Within DFT-PBE, the Ti-Hg-Sn compound Ti2HgSn in Pmmm, no. 47 (remark: doubtful: it includes the strain energy of another functional's geometry) is found to have an E_f of -0.14 eV atom⁻¹.
HfSn2GeO8 in Imm2, no. 44 was studied in DFT-PBE, where its E_f equals -2.06 eV atom⁻¹.